Relaxed structures from a DFT study of the reaction O-GaCl2* + H2O → O-GaCl(OH)* + HCl (co-reactant's ligand exchange; following O-H* + GaCl3 → O-GaCl2* + HCl; the grafted Ga is bonded to one O and one OH of the surface) on hydroxylated rutile SnO2(110), with 4.7 terminal OH and 4.7 bridging OH per nm²

They can include metastable forms and reference structures, such as a clean host or a free molecule. Learned potentials proposed many of the starting structures, and made any amorphous part.

A slab (ClGaH24O109Sn48), relaxed in r2SCAN+rVV10 with the first 90 atoms held:
183
Lattice="11.7086 0 0 4.0184 10.9974 0 0 0 30" pbc="T T F"
H 0.828 0.143 6.003
H 3.453 1.976 6.006
H 6.062 3.806 6
H 8.692 5.643 6.003
H 11.317 7.475 6.007
H 13.927 9.304 6.001
O 2.922 1.295 6.444
O 5.537 3.125 6.444
O 8.164 4.962 6.444
O 10.786 6.794 6.445
O 13.402 8.622 6.445
O 4.319 10.459 6.444
H 6.565 1.755 6.693
H 9.187 3.588 6.692
H 11.807 5.422 6.694
H 2.718 7.256 6.695
H 5.341 9.089 6.694
H 7.963 10.921 6.693
O 7.095 1.01 7.107
O 9.716 2.843 7.107
O 12.337 4.676 7.109
O 3.249 6.51 7.108
O 5.871 8.343 7.108
O 8.492 10.176 7.108
O 9.669 0.12 8.24
O 12.29 1.953 8.241
O 3.202 3.786 8.242
O 5.824 5.619 8.24
O 8.445 7.452 8.241
O 11.066 9.284 8.242
Sn 2.659 1.777 8.392
Sn 5.279 3.61 8.392
Sn 7.901 5.443 8.391
Sn 10.522 7.275 8.392
Sn 13.143 9.109 8.392
Sn 4.056 10.942 8.392
Sn 8.5 1.793 8.464
Sn 11.122 3.626 8.466
Sn 2.034 5.459 8.466
Sn 4.655 7.292 8.465
Sn 7.277 9.125 8.466
Sn 9.898 10.958 8.466
O 4.719 1.633 8.638
O 7.339 3.466 8.635
O 9.961 5.299 8.638
O 12.582 7.132 8.639
O 3.494 8.965 8.635
O 6.116 10.798 8.637
O 7.262 0.776 9.745
O 9.883 2.609 9.745
O 12.504 4.442 9.746
O 3.417 6.274 9.745
O 6.038 8.107 9.745
O 8.659 9.94 9.746
O 11.658 0.071 10.449
O 2.571 1.904 10.45
O 5.192 3.738 10.449
O 7.813 5.571 10.449
O 10.434 7.403 10.45
O 13.055 9.236 10.45
Sn 1.314 0.911 11.747
O 5.114 1.058 11.712
Sn 3.936 2.744 11.747
O 7.735 2.891 11.712
Sn 6.556 4.577 11.747
O 10.356 4.724 11.713
Sn 9.178 6.41 11.747
O 12.977 6.557 11.713
Sn 11.799 8.243 11.747
O 3.89 8.39 11.713
Sn 14.42 10.076 11.748
O 6.511 10.223 11.714
Sn 7.173 0.905 11.802
Sn 9.794 2.737 11.802
Sn 12.415 4.57 11.802
Sn 3.328 6.403 11.802
Sn 5.949 8.236 11.802
Sn 8.57 10.069 11.803
O 9.226 0.759 11.857
O 11.847 2.592 11.857
O 2.76 4.425 11.857
O 5.381 6.258 11.858
O 8.002 8.091 11.858
O 10.623 9.924 11.857
O 2.657 1.782 13.054
O 5.278 3.615 13.054
O 7.899 5.448 13.054
O 10.52 7.281 13.055
O 13.141 9.114 13.055
O 4.054 10.947 13.054
O 7.12 0.964 13.848
O 9.748 2.806 13.845
O 12.367 4.637 13.847
O 3.281 6.468 13.844
O 5.909 8.301 13.845
O 8.53 10.134 13.853
O 9.643 0.164 15.049
Sn 11.698 0.016 15.096
Sn 2.612 1.846 15.102
Sn 8.463 1.843 15.141
O 12.266 1.996 15.057
Sn 5.228 3.68 15.108
O 3.177 3.827 15.056
Sn 7.852 5.513 15.099
O 5.796 5.661 15.061
Sn 4.623 7.346 15.143
Sn 10.474 7.346 15.099
O 8.419 7.494 15.055
Sn 13.098 9.183 15.104
O 11.041 9.328 15.067
Sn 5.843 0.008 15.172
O 4.67 1.695 15.183
O 7.284 3.529 15.185
Sn 11.088 3.676 15.159
O 9.909 5.36 15.177
Sn 13.71 5.51 15.15
O 12.534 7.198 15.186
O 3.447 9.027 15.169
Sn 7.249 9.178 15.152
O 6.066 10.858 15.182
O 9.811 2.686 16.444
O 12.452 4.53 16.449
O 3.366 6.362 16.443
O 5.975 8.209 16.446
O 7.202 0.873 16.453
O 8.576 10.038 16.478
O 11.635 0.109 17.147
O 10.395 7.454 17.149
O 2.553 1.925 17.156
O 5.147 3.773 17.176
O 7.771 5.617 17.154
O 13.054 9.294 17.162
O 5.067 1.108 18.348
O 7.683 2.937 18.321
O 10.303 4.785 18.25
O 12.948 6.615 18.286
O 3.863 8.448 18.294
Sn 1.268 0.967 18.434
Sn 6.528 4.61 18.432
Sn 9.152 6.447 18.434
Sn 11.785 8.279 18.417
Sn 7.129 0.952 18.509
Sn 3.891 2.769 18.472
Sn 9.746 2.81 18.5
Sn 12.371 4.633 18.51
Sn 3.288 6.463 18.495
Sn 5.91 8.282 18.492
O 10.634 9.945 18.549
Sn 14.413 10.132 18.461
O 6.475 10.259 18.465
O 11.801 2.643 18.572
O 2.746 4.47 18.628
O 5.369 6.285 18.627
O 7.958 8.095 18.622
Sn 8.547 10.104 18.557
O 9.202 0.802 18.677
O 2.556 1.874 19.766
O 5.295 3.594 19.822
O 7.923 5.405 19.795
O 10.562 7.241 19.778
O 13.162 9.094 19.801
O 4.069 10.956 19.776
H 8.449 4.681 20.233
H 11.089 6.499 20.2
H 5.785 2.894 20.307
H 13.676 8.392 20.275
O 6.781 1.21 20.489
O 9.595 3.336 20.456
O 12.101 5.1 20.451
O 3.147 6.945 20.459
O 8.576 10.209 20.548
H 2.592 1.259 20.619
O 5.531 8.462 20.558
H 4.839 7.795 20.77
H 9.318 10.787 20.792
H 11.521 4.436 20.855
H 9.303 2.618 21.026
H 2.716 6.255 20.979
H 7.491 0.882 21.052
Ga 4.94 10.144 21.237
H 7.221 10.695 21.338
O 2.364 0.182 21.574
Cl 15.185 9.765 22.744

A slab (ClGaH24O109Sn48), relaxed in r2SCAN+rVV10 with the first 90 atoms held:
183
Lattice="11.7086 0 0 4.0184 10.9974 0 0 0 30" pbc="T T F"
H 0.828 0.143 6.003
H 3.453 1.976 6.006
H 6.062 3.806 6
H 8.692 5.643 6.003
H 11.317 7.475 6.007
H 13.927 9.304 6.001
O 2.922 1.295 6.444
O 5.537 3.125 6.444
O 8.164 4.962 6.444
O 10.786 6.794 6.445
O 13.402 8.622 6.445
O 4.319 10.459 6.444
H 6.565 1.755 6.693
H 9.187 3.588 6.692
H 11.807 5.422 6.694
H 2.718 7.256 6.695
H 5.341 9.089 6.694
H 7.963 10.921 6.693
O 7.095 1.01 7.107
O 9.716 2.843 7.107
O 12.337 4.676 7.109
O 3.249 6.51 7.108
O 5.871 8.343 7.108
O 8.492 10.176 7.108
O 9.669 0.12 8.24
O 12.29 1.953 8.241
O 3.202 3.786 8.242
O 5.824 5.618 8.24
O 8.445 7.452 8.241
O 11.066 9.284 8.242
Sn 2.659 1.777 8.392
Sn 5.279 3.61 8.392
Sn 7.901 5.443 8.391
Sn 10.522 7.275 8.392
Sn 13.143 9.109 8.392
Sn 4.056 10.942 8.392
Sn 8.5 1.793 8.464
Sn 11.122 3.626 8.466
Sn 2.034 5.459 8.466
Sn 4.655 7.292 8.465
Sn 7.277 9.125 8.466
Sn 9.898 10.958 8.466
O 4.719 1.633 8.638
O 7.339 3.466 8.635
O 9.961 5.299 8.638
O 12.582 7.132 8.638
O 3.494 8.965 8.635
O 6.116 10.798 8.637
O 7.262 0.776 9.745
O 9.883 2.609 9.745
O 12.504 4.442 9.746
O 3.417 6.274 9.746
O 6.038 8.107 9.745
O 8.659 9.94 9.746
O 11.658 0.071 10.449
O 2.571 1.904 10.45
O 5.192 3.738 10.449
O 7.813 5.57 10.449
O 10.434 7.403 10.45
O 13.056 9.236 10.45
Sn 1.314 0.911 11.747
O 5.114 1.058 11.712
Sn 3.936 2.744 11.747
O 7.735 2.891 11.712
Sn 6.556 4.577 11.747
O 10.356 4.724 11.713
Sn 9.178 6.41 11.747
O 12.977 6.557 11.713
Sn 11.799 8.243 11.747
O 3.89 8.39 11.713
Sn 14.42 10.076 11.748
O 6.511 10.223 11.714
Sn 7.173 0.904 11.802
Sn 9.794 2.737 11.802
Sn 12.415 4.57 11.802
Sn 3.328 6.403 11.802
Sn 5.949 8.236 11.802
Sn 8.57 10.069 11.802
O 9.226 0.759 11.857
O 11.847 2.592 11.857
O 2.76 4.425 11.858
O 5.381 6.258 11.858
O 8.002 8.091 11.858
O 10.623 9.924 11.857
O 2.657 1.782 13.054
O 5.278 3.615 13.054
O 7.899 5.448 13.054
O 10.52 7.28 13.054
O 13.141 9.114 13.054
O 4.054 10.947 13.054
O 7.124 0.965 13.849
O 9.747 2.805 13.845
O 12.366 4.638 13.847
O 3.28 6.468 13.845
O 5.908 8.3 13.845
O 8.531 10.134 13.851
Sn 11.698 0.016 15.098
O 9.643 0.163 15.053
Sn 2.612 1.847 15.104
O 12.267 1.996 15.055
Sn 5.228 3.68 15.106
O 3.176 3.827 15.052
Sn 7.851 5.513 15.097
O 5.795 5.662 15.058
Sn 4.623 7.345 15.145
Sn 10.475 7.346 15.099
O 8.42 7.494 15.053
Sn 7.249 9.177 15.146
Sn 13.099 9.182 15.103
O 11.042 9.327 15.065
Sn 5.844 0.008 15.167
O 4.668 1.693 15.182
Sn 8.463 1.843 15.15
O 7.284 3.529 15.18
Sn 11.088 3.676 15.158
O 9.91 5.362 15.181
Sn 13.709 5.509 15.152
O 12.533 7.197 15.187
O 3.449 9.027 15.168
O 6.068 10.858 15.184
O 9.82 2.687 16.442
O 3.363 6.364 16.445
O 5.978 8.211 16.447
O 7.193 0.869 16.455
O 12.452 4.529 16.451
O 8.582 10.027 16.472
O 11.644 0.105 17.149
O 7.765 5.624 17.148
O 2.549 1.932 17.16
O 5.14 3.773 17.168
O 10.395 7.459 17.153
O 13.057 9.286 17.16
O 7.682 2.942 18.265
O 10.307 4.784 18.256
O 12.944 6.614 18.296
O 3.865 8.451 18.298
Sn 1.267 0.971 18.438
O 5.042 1.087 18.355
Sn 6.526 4.607 18.43
Sn 9.151 6.437 18.425
Sn 11.789 8.281 18.417
Sn 7.127 0.966 18.516
Sn 3.894 2.774 18.474
Sn 9.74 2.806 18.501
Sn 12.371 4.631 18.515
Sn 3.289 6.466 18.497
Sn 5.912 8.284 18.491
Sn 8.551 10.103 18.542
Sn 14.41 10.136 18.462
O 6.485 10.264 18.474
O 9.2 0.798 18.631
O 11.797 2.644 18.592
O 2.744 4.473 18.636
O 5.37 6.288 18.624
O 7.965 8.092 18.64
O 10.639 9.952 18.576
O 2.557 1.879 19.769
O 5.313 3.572 19.808
O 7.931 5.396 19.788
O 10.545 7.258 19.79
O 13.166 9.088 19.799
O 4.076 10.951 19.778
H 5.845 2.832 20.224
H 8.458 4.651 20.207
H 11.071 6.514 20.212
H 13.682 8.387 20.273
O 6.891 1.439 20.465
O 9.497 3.288 20.451
O 12.086 5.112 20.455
O 3.158 6.946 20.462
H 2.602 1.275 20.619
O 5.551 8.46 20.559
O 8.646 10.212 20.56
H 4.862 7.79 20.775
H 6.354 0.754 20.892
H 8.993 2.601 20.909
H 11.543 4.435 20.884
H 8.996 9.38 20.901
H 2.732 6.254 20.985
Ga 4.94 10.139 21.239
H 7.222 10.688 21.375
O 2.369 0.176 21.582
Cl 15.219 9.717 22.761

A slab (ClGaH24O109Sn48), relaxed in r2SCAN+rVV10 with the first 90 atoms held:
183
Lattice="11.7086 0 0 4.0184 10.9974 0 0 0 30" pbc="T T F"
H 0.828 0.143 6.003
H 3.453 1.976 6.006
H 6.062 3.806 6
H 8.692 5.643 6.003
H 11.317 7.475 6.007
H 13.927 9.304 6.001
O 2.922 1.295 6.444
O 5.537 3.125 6.444
O 8.164 4.962 6.444
O 10.786 6.794 6.445
O 13.402 8.622 6.445
O 4.319 10.459 6.444
H 6.565 1.755 6.693
H 9.187 3.588 6.692
H 11.807 5.422 6.694
H 2.718 7.256 6.695
H 5.341 9.089 6.694
H 7.963 10.921 6.693
O 7.095 1.01 7.107
O 9.716 2.843 7.107
O 12.337 4.676 7.109
O 3.249 6.51 7.108
O 5.871 8.343 7.108
O 8.492 10.176 7.108
O 9.669 0.12 8.24
O 12.29 1.953 8.241
O 3.202 3.786 8.242
O 5.824 5.619 8.24
O 8.445 7.452 8.241
O 11.066 9.284 8.242
Sn 2.659 1.777 8.392
Sn 5.279 3.61 8.392
Sn 7.901 5.443 8.391
Sn 10.522 7.275 8.392
Sn 13.143 9.109 8.392
Sn 4.056 10.942 8.392
Sn 8.5 1.793 8.464
Sn 11.122 3.626 8.466
Sn 2.034 5.459 8.466
Sn 4.655 7.292 8.465
Sn 7.277 9.125 8.466
Sn 9.898 10.958 8.466
O 4.719 1.633 8.638
O 7.339 3.466 8.635
O 9.961 5.299 8.638
O 12.582 7.132 8.639
O 3.494 8.965 8.635
O 6.116 10.798 8.637
O 7.262 0.776 9.745
O 9.883 2.609 9.745
O 12.504 4.442 9.746
O 3.417 6.274 9.745
O 6.038 8.107 9.745
O 8.659 9.94 9.746
O 11.658 0.071 10.449
O 2.571 1.904 10.45
O 5.192 3.738 10.449
O 7.813 5.571 10.449
O 10.434 7.403 10.45
O 13.055 9.236 10.45
Sn 1.314 0.911 11.747
O 5.114 1.058 11.712
Sn 3.936 2.744 11.747
O 7.735 2.891 11.712
Sn 6.556 4.577 11.747
O 10.356 4.724 11.713
Sn 9.178 6.41 11.747
O 12.977 6.557 11.713
Sn 11.799 8.243 11.747
O 3.89 8.39 11.713
Sn 14.42 10.076 11.748
O 6.511 10.223 11.714
Sn 7.173 0.905 11.802
Sn 9.794 2.737 11.802
Sn 12.415 4.57 11.802
Sn 3.328 6.403 11.802
Sn 5.949 8.236 11.802
Sn 8.57 10.069 11.803
O 9.226 0.759 11.857
O 11.847 2.592 11.857
O 2.76 4.425 11.857
O 5.381 6.258 11.858
O 8.002 8.091 11.858
O 10.623 9.924 11.857
O 2.657 1.782 13.054
O 5.278 3.615 13.054
O 7.899 5.448 13.054
O 10.52 7.281 13.055
O 13.141 9.114 13.055
O 4.054 10.947 13.054
O 7.124 0.971 13.848
O 9.747 2.806 13.845
O 12.373 4.639 13.85
O 3.278 6.464 13.85
O 5.901 8.299 13.844
O 8.529 10.139 13.846
O 12.264 1.996 15.05
Sn 11.698 0.017 15.099
O 9.645 0.161 15.059
Sn 2.606 1.845 15.106
Sn 5.23 3.682 15.098
O 3.174 3.826 15.065
Sn 7.854 5.515 15.098
O 5.798 5.664 15.052
Sn 4.616 7.338 15.145
Sn 10.475 7.348 15.106
O 8.42 7.497 15.053
Sn 7.246 9.178 15.135
Sn 13.094 9.179 15.102
O 11.038 9.327 15.057
Sn 5.844 0.011 15.164
O 4.665 1.696 15.185
Sn 8.469 1.845 15.153
O 7.289 3.531 15.182
Sn 11.09 3.68 15.151
O 9.911 5.365 15.181
Sn 13.711 5.51 15.167
O 12.533 7.194 15.185
O 3.446 9.026 15.184
O 6.065 10.856 15.173
O 7.209 0.853 16.446
O 9.832 2.696 16.443
O 5.973 8.206 16.435
O 12.442 4.536 16.457
O 3.361 6.372 16.468
O 8.579 10.022 16.457
O 5.147 3.802 17.147
O 11.645 0.106 17.155
O 2.52 1.917 17.166
O 7.778 5.64 17.152
O 10.41 7.459 17.169
O 13.035 9.267 17.156
O 5.066 1.11 18.25
O 7.687 2.949 18.253
O 10.316 4.786 18.274
Sn 3.906 2.773 18.419
Sn 6.538 4.609 18.424
Sn 9.157 6.451 18.439
O 12.958 6.625 18.354
O 3.853 8.432 18.401
Sn 14.385 10.139 18.426
O 6.451 10.25 18.395
Sn 1.266 0.947 18.48
Sn 7.131 0.966 18.505
Sn 9.746 2.813 18.504
Sn 12.373 4.635 18.518
Sn 3.3 6.441 18.542
Sn 5.916 8.28 18.465
Sn 11.782 8.29 18.465
Sn 8.53 10.136 18.522
O 9.202 0.826 18.596
O 11.821 2.632 18.648
O 2.73 4.432 18.591
O 5.394 6.294 18.616
O 10.592 9.954 18.609
O 7.98 8.122 18.664
O 2.686 1.759 19.802
O 5.307 3.572 19.778
O 7.933 5.405 19.792
O 10.553 7.238 19.811
O 13.081 9.249 19.755
O 4.051 10.906 19.784
H 5.836 2.83 20.198
H 8.463 4.66 20.209
H 11.08 6.499 20.232
H 3.201 1.046 20.268
O 6.862 1.442 20.448
O 9.477 3.29 20.452
O 12.138 5.085 20.472
O 8.381 10.662 20.467
O 3.286 6.514 20.551
O 5.711 8.475 20.558
H 13.574 9.034 20.629
H 6.288 0.778 20.861
H 8.948 2.611 20.895
H 11.632 4.392 20.92
H 2.638 5.878 20.886
H 5.447 7.606 20.901
H 7.985 9.987 21.032
Ga 4.495 9.82 21.24
H 3.127 7.954 21.416
O 14.702 8.903 21.666
Cl 5.604 10.96 22.656
